| Formula | Space group | System | experiment | Method | Remark | Result |
|---|---|---|---|---|---|---|
| HfWSe2Te2 | P-6m2 | - | - | DFT-HSE06 | doubtful: it includes the strain energy of another functional's geometry | ΔHf -0.53 eV atom⁻¹ |
| GaIn6LuN8 | P3m1 | - | - | DFT-r2SCAN | - | softest optical mode frequency at q = 0 (negative if unstable) 35.35 cm^-1; isotropic average of the lattice thermal conductivity tensor at 300 K 41.17 W/m-K; phonon thermal conductivity κph in the plane normal to c at 300 K 49.16 W/m-K; κL,c(300 K) 25.19 W/m-K; isotopically pure lattice thermal conductivity κ_pure at 300 K, averaged over x, y and z 41.60 W/m-K |
| TaCsO3 | Cmmm | - | - | DFT-PBEsol | - | CBM effective mass 0.46 m_e |
| Cu2GeTe3 | Imm2 | - | Cu2GeTe3 (phase not stated): thermal conductivity = 0.13 W/(cm K) (300 K, with excess Ge) | DFT-r2SCAN | metallic, and in good metals electrons carry most of the heat; the lattice part leaves out scattering by electrons, so may be too high | electronic thermal conductivity at 300 K from the Wiedemann–Franz law (PBEsol+SOC) 9.800 W/m-K; softest optical mode frequency at q = 0 (negative if unstable) 48.69 cm^-1; isotropic average of the lattice thermal conductivity tensor at 300 K 9.139 W/m-K; isotopically pure lattice thermal conductivity κ_pure at 300 K, averaged over x, y and z 9.356 W/m-K |
| TiW3NbC5 | P3m1 | - | - | DFT (LDA) | - | density of states within about 0.2 eV of the Fermi energy 0.510 states/eV per atom; largest atomic spin magnetic moment 0.000 μB |
| HgMnMg2Te4 | P3m1 | - | - | WC | not the ground state | largest atomic spin magnetic moment 4.683 μB |
| AlRhRuTi | P4mm | - | - | TPSS | - | atomic volume 14.0 A^3/atom |
| LiIrS2 | P-3m1 | - | - | DFT-PBEsol | - | atomic volume 15.6 A^3/atom |
| Ti2BiNaO6 | Imm2 | - | - | SCAN+rVV10 | - | atomic volume 11.4 A^3/atom |
| ordered GaMo0.5W0.5O4F | P-4m2 | - | - | DFT-PBEsol | - | S-wave velocity of the polycrystalline material 2.981 km/s; Debye characteristic temperature from elastic data 420.1 K |
| Li2CsN | P1 | - | - | DFT-r2SCAN | - | CBM effective mass 0.29 m_e |
| LaY4Cu | P4/mmm | - | - | DFT-PBEsol | - | ρλ figure of merit for basal-plane transport 10.40 10⁻¹⁶ Ω m²; product of resistivity and electron mean free path along the c direction 23.23 10⁻¹⁶ Ω m²; ν (Hill average) 0.289; longitudinal acoustic velocity (polycrystalline average) 3.685 km/s; S-wave velocity of the polycrystalline material 2.008 km/s; Debye characteristic temperature from elastic data 219.8 K |
| SnSrLi2Te2Se2 | Fmm2 | - | - | DFT-HSE06 | doubtful: it includes the strain energy of another functional's geometry | enthalpy of mixing ΔH_mix from the I-42m end members Li2SrSnSe4 and Li2SrSnTe4 16.72 meV/atom |
| Al2PtTi | Fm-3m | - | - | WC | - | net spin moment 0.53 μB/atom |
| YPd4Ag | F-43m | - | - | optB86b-vdW | - | density of states within about 0.2 eV of the Fermi energy 0.790 states/eV per atom |
| In4Ni4BiSb3 | P-43m | - | - | DFT-HSE06 | - | calculated electronic band gap 0.00 eV |
| MoP | P-6m2 | +2.4% [1-100] uniaxial strain | - | DFT (LDA) | - | softest optical mode frequency at q = 0 (negative if unstable) 406.3 cm^-1 |
| VSeTe | C2/m | - | - | PET-OMat-S (machine-learned potential) | doubtful: it relaxed to a cell whose proportions differ from the given one's by over 8%; without LO-TO splitting | ω_max(Γ) 308 cm^-1 |
| Ga5BAs6 | Pmm2 | - | - | PET-OMAD-S+D3(BJ) (machine-learned potential) | - | atomic volume 20.3 A^3/atom |
| TiW2RuN4 | P-3m1 | - | - | r²SCAN+SOC | - | atomic volume 10.0 A^3/atom |
| KZnSO4F | C2/c | - | - | PBEsol+D3 | - | ΔHf -1.92 eV atom⁻¹ |
| LaAu4 | I4/mmm | - | - | vdW-DF-C09 | - | calculated electronic band gap 0.00 eV |
| SrGa4Se7 | C2/c | - | - | DFT-r2SCAN | - | average Se-site bond length (first coordination sphere) 2.414 angstrom |
| RhAlCu6 | P4/mmm | - | - | PET-OMat-S (machine-learned potential) | - | bulk modulus B 151 GPa |
| Sc2Te2Se | Cc | under +3% shear between [010] and [001] | - | DFT-r2SCAN | - | calculated electronic band gap 0.78 eV |
| rock salt BaO | - | - | shear modulus = 36.7 GPa, Poisson's ratio = 0.282 (rock salt, 280 K, adiabatic, Hill average of single-crystal constants, ultrasonic pulse), longitudinal speed of sound = 4.523 km/s (rock salt, 298 K, adiabatic, Hill average of single-crystal constants, ultrasonic pulse), transverse speed of sound = 2.43 km/s (rock salt, polycrystal) | PET-OMAD-S (machine-learned potential) | - | G_VRH 38.11 GPa; E_Hill 97.32 GPa; total energy with respect to the P63/mmc structure -3.28 meV/atom; ν (Hill average) 0.277; longitudinal acoustic velocity (polycrystalline average) 4.503 km/s; S-wave velocity of the polycrystalline material 2.502 km/s |
| Ti4BN3 | Pm-3m | - | - | mBEEF | - | density of states within about 0.2 eV of the Fermi energy 0.342 states/eV per atom |
| ZnAgCsSe2 | I-4m2 | - | - | DFT-r2SCAN | - | atomic volume 27.3 A^3/atom |
| La2CoRh2Ni | C2/m | +1.6% uniaxial strain along [010] | - | DFT-PBEsol | - | atomic volume 16.9 A^3/atom |
| Ca2HfZrSb3P | Pm | - | - | DFT-r2SCAN | - | ρ 5.888 g/cc; mean NN distance 2.867 angstrom; unit-cell parameter a 7.170 angstrom; cell length b 4.094 angstrom; lattice constant c 7.544 angstrom; β angle of the conventional unit cell 108.1 degrees |
| ordered CaZr0.5Ti0.5O3 | C2/m | lattice fixed to that of Sr2ZrTiO6 | - | DFT-PBEsol | without LO-TO splitting | ω_max(Γ) 739 cm^-1 |
| Na4KI5 | Immm | - | - | DFT-r2SCAN | without LO-TO splitting | ω_max(Γ) 160 cm^-1 |